First-principles data

Fr₂PdBr₆(111) surface (#225), 12.4 Å film | HSE06 | mean distance to the nearest neighbour: 2.786 Å | distance between the film's outermost nuclei: 9.275 Å | shortest distance between two atoms: 2.473 Å